First-principles data

the reaction MoO2F2* + Si(CH3)3* → MoO2F* + SiF(CH3)3* on Mo(110) | RPBE//rev-vdW-DF2 (remark: a lower minimum lies just before the saddle; only an estimate, as no saddle converged; further bonds break past the saddle) | activation barrier from the separately adsorbed reactants 1.76 eV
V_O in amorphous In-Ga-O (In:Ga = 1:1 at. ratio), electron chemical potential at the CBM, ½O2 as the reservoir | r2SCAN (remark: a learned potential made the glass; not checked against measurements) | standard deviation over sites of the formation energy (charge +2) 0.72 eV
tetragonal ZrO2:Zn,Mo (P42/nmc, 3.12% Zn and 3.12% Mo relative to all cations), cell and ions relaxed to zero stress, single Zr30ZnMoO64 SQS cell | r²SCAN+rVV10 | density 6.060 g/cm³ | effective polar phonon frequency 218 cm-1
the gas-phase dissociative electron attachment e⁻ + CuCl(N2) → Cu(N2)⁻ + Cl | ωB97M-V//ωB97X-D3(BJ) (remark: not checked against measurements) | thermochemical threshold energy at 0 K 3.62 eV
H-transfer step from adsorbed SiH2Cl to the Rh(211) surface, SiH2Cl* → SiHCl* + H* | r²SCAN+rVV10//rev-vdW-DF2 (remark: the same calculation in rev-vdW-DF2 missed its lab check; a bond is so stretched that an adsorbate may be little more than its pieces; the slab's lower magnetic state isn't used) | activation barrier from the adsorbed reactant 0.01 eV
non-crystalline Ta2O5 with 4.7 surface OH groups per square nanometer, reaction O-H* + Ru(tmm)(CO)3 → O-Ru(CO)3(tmm·H)* (Ru(tmm)(CO)3 = tricarbonyl(trimethylenemethane)ruthenium) at a full inhibitor layer of (dimethylamino)trimethylsilane (bound by SiMe3(NMe2) + H* → SiC3H9* + C2H7N; 3.9 per nm²), surface cell area 1.27 nm², p = 10 Pa | transition-state theory on rev-vdW-DF2//r²SCAN+rVV10 (remark: not checked against measurements; a structure isn't fully relaxed; from a constrained structure, not a true saddle; one patch of a glass that a learned potential made; the slab has a lower form; with estimated vibrations) | log10 of the rate constant of the reaction from the adsorbed state in s⁻¹ (250 °C) -46.8
P in place of one Ir atom 0.8 Å below the Si-terminated IrSi(011) surface, axes b < a < c, P relaxes off the site | RPBE on rescaled rev-vdW-DF2 geometries (remark: the same calculation in rev-vdW-DF2 missed its lab check on pure metals; metastable, as the impurity lies lower away from the site; reference state: a whole plane shifted sideways, so it may depend on the slab's size) | segregation energy (from the like site 3.5 Å deep, negative if this site is favored) -0.70 eV
β1-AlCu3, cell and coordinates from the r²SCAN meta-GGA | PBEsol (remark: the lattice has imaginary phonons at 295 K in one or more functionals) | mean Fermi velocity 12.0 ×10⁵ m/s
a-In–Ga–Zn–O with cation ratio In:Ga:Zn = 3:2:1, Zn atom (bonded to 4 O at 1.92 to 2.16 Å), quenched, defect-free, sample ID 1 | LAK on r²SCAN geometries (remark: such values missed their lab check; a learned potential made the glass) | quadrupole coupling C_Q of ⁶⁷Zn 33.6 MHz
W(CH3)2* → W(CH2)(CH3)* + H* on the Si-terminated tetragonal WSi2(112) surface | optB88-vdW//rev-vdW-DF2 (remark: this method puts whole depositions too far uphill) | reaction energy (each species adsorbed separately) -0.35 eV
amorphous In-Ga-Zn oxide (In:Ga:Zn = 10:1:1), In atom (bonded to 5 O; 3.21 Å from the defect) at interstitial H (charge +1; as a hydroxyl; nearest metals In at 2.6 Å, In at 2.7 Å, In at 2.8 Å, Ga at 3.0 Å and In at 3.2 Å) | LAK on r²SCAN geometries (remark: such values missed their lab check, which had only other elements; a learned potential made the glass) | quadrupole coupling C_Q of ¹¹⁵In -136 MHz
α-quartz SiO2(0001) with a silanol number of 9.7 OH/nm² (all geminal), etch step (*O)Si(OH)3 + H3PO4(g) → *OH + Si(OH)3(OPO(OH)2)(g) (H3PO4 breaking the last Si-O back bond; once the site has reacted with 1 H2O), 1.44 nm² slab model | HSE06-D3(BJ)//r²SCAN+rVV10 (remark: not checked against measurements) | adsorption energy before reaction (negative if bound) -1.18 eV | reaction energy (from the separated reactants to the separated products) 0.57 eV | reaction energy (from the separated reactants to the adsorbed products, before desorption) -0.89 eV | desorption energy of the gaseous product 1.46 eV